First-principles data

* low-density a-InGaZnO4 model with ρ = 5.24 g·cm⁻³, O atom (bonded to 2 In and 1 Ga; to 2 In, 1 Ga and 1 Zn without the defect; 3.08 Å from the defect) at interstitial H (charge +1; as a hydroxyl; nearest metals In at 2.4 Å, In at 2.6 Å, Ga at 2.9 Å, Ga at 3.0 Å and Zn at 3.2 Å): HSE06 on r2SCAN geometries (remark: such values missed their lab check; a learned potential made the glass) oxygen-17 quadrupolar coupling C_Q 2.76 MHz